When interstitial C near the interface of amorphous HfO2 on amorphous InGaZn4O7 (0.4 Å into the amorphous HfO2 from interface 2, bonded to 3 O at charge +4, bonded to 2 O + 1 Zn at charge +2, Fermi level at the VBM of amorphous InGaZn4O7, against graphite) is calculated with HISS (remark: one site in one model; not converged with the cell's size; not checked against measurements), the ΔHf (q = +3) is -6.78 eV.
When Ga on Al's site near the interface of amorphous Al2O3 on amorphous InGa3Zn2O8 (4.8 Å into the amorphous Al2O3 from interface 2, at a site bonded to 5 O, Fermi level at the VBM of amorphous InGa3Zn2O8, against α-Ga and fcc Al) is calculated with r2SCAN (remark: one site in one model; not checked against measurements), the ΔHf (q = 0) is 2.89 eV.
We ran r2SCAN+rVV10//rev-vdW-DF2 on Ti(cyclo[CCHCHCHCH])Cp adsorbed on Si/Ti-terminated C54-TiSi2(131) (axes a < b < c) (remark: the same calculation in rev-vdW-DF2 missed its lab check; an adsorbate's ring lies on the surface, and has nearly left its metal) and found that its E_form (ref. Ti(s), CH₄(g), H₂(g)) is 8.95 eV.
When F interstitial defect in a low-density amorphous InGaZnO₄ network (4.75 g cm⁻³) (at a site where it rests at charge -1 as a fluoride ion, with F bonded to In at 2.10 Å, In at 2.23 Å, Fermi level at the conduction band minimum, against ½F2) is calculated with HISS (remark: a learned potential made the glass; not checked against measurements; one site in one model; includes a lasting rearrangement of the glass), the charged-state formation energy (q = -1) is -4.44 eV.
We ran RPBE//rev-vdW-DF2 on CH₂ on the CH₃-modified NbSi₂(101̄2) slab (silicon termination, initial CH₃ surface density 7.8 per nm²) (1.53 nm² cell) (remark: the same calculation in rev-vdW-DF2 missed its lab check on clean surfaces; the surface itself rearranges; an adsorbed state may be short-lived; may include a further rebuilding of the surface) and found that its E_f (vs. CH₄(g), H₂(g)) is 1.71 eV and its adsorption energy difference from the bare surface (positive if weaker) is 0.81 eV.
We ran HSE06 on the oxygen interstitial (O_i) in the vicinity of the bixbyite In₂O₃(001)–amorphous Al₂O₃ interface (2.7 Å into the amorphous Al2O3 from interface 2, bonded to 1 Al + 1 In + 1 O at charge +2, bonded to 2 Al + 2 In at charge -2, Fermi level at the VBM of bixbyite In2O3, against O2 molecules) (remark: one site in one model; includes a wider rearrangement of the stack; the defect moves or rebonds away from this site; not converged with the cell's size; its depth differs with its charge; not checked against measurements) and found that its ΔHf (q = -2) is 6.08 eV.
We ran HSE06 on extra O atom at an interstitial site near the amorphous HfO₂/amorphous In₃GaZn₂O₈ interface (4.3 Å into the amorphous In3GaZn2O8 from interface 2, bonded to 1 In + 2 O at charge +2, bonded to 3 In + 1 Zn at charge -2, Fermi level at the VBM of amorphous In3GaZn2O8, against O2 molecules) (remark: one site in one model; not converged with the cell's size; its depth differs with its charge; not checked against measurements) and found that its ΔHf (q = +2) is -0.26 eV.
We ran rev-vdW-DF2 on atomic H adsorbed on Ru/Si-terminated CsCl-type RuSi(110) precovered with 3.1 Cl per nm² (0.97 nm² cell) (remark: this method missed its lab check on clean surfaces) and found that its formation energy relative to H₂(g) is -0.26 eV and its adsorption energy difference from the bare surface (positive if weaker) is -0.04 eV.
We ran optB88-vdW//rev-vdW-DF2 on AlCl₃I on θ-CuAl₂(101), Al/Cu termination (remark: the same calculation in rev-vdW-DF2 missed its lab check; some starts fell apart, so it may be short-lived) and found that its E_form using solid Al and HCl, HI and H₂ gases as references is -6.01 eV.
We ran r2SCAN+rVV10//rev-vdW-DF2 on TaCl adsorbed on silicon-terminated TaSi₂(101̄2) after deposition of 15.7 at./nm² of silicon (1.53 nm² cell) (remark: the same calculation in rev-vdW-DF2 missed its lab check on clean surfaces; an adsorbed state may be short-lived; the layer has a lower arrangement that the search missed; the layer is metastable) and found that its E_form (ref. Ta(s), HCl(g), H₂(g)) is -2.57 eV.
When CF adsorbed on Ru(0001) precovered with 3.9 CN per nm² (1.02 nm² cell) is calculated with rev-vdW-DF2 (remark: this method missed its lab check on clean surfaces), the E_f [CH₄(g)/HF(g)/H₂(g) reference] is 1.32 eV and the adsorption energy difference from the bare surface (positive if weaker) is 0.28 eV.
We ran r2SCAN on H interstitial near the Si₃N₄–Si(111) interface (1.3 Å into the amorphous Si3N4 from interface 2, bonded to 1 N at charge +1, bonded to 1 N at charge -1, Fermi level at the VBM of Si, against H2 molecules) (remark: one site in one model; its rebonding leaves an atom further out short of a bond; the H stays a proton, with its electrons on the stack's own atoms; not converged with the cell's size; not checked against measurements) and found that its ΔHf (q = -1) is 1.33 eV.